Formula & Space group & Functional & Lowest optical phonon at the zone centre (negative if imaginary) [cm⁻¹] \\
\hline
Zr2Se3Te & P-6m2 & r²SCAN+rVV10 & 11.11 \\